When Mn substituting for Ru at the Σ9 (221)[1-10] symmetric tilt grain boundary in CsCl-type RuAl (1.25 solute atoms per nm²) is calculated with r²SCAN (remark: not checked against measurements), the segregation energy relative to the equivalent site in bulk RuAl (negative if bound), most stable site is -0.35 eV.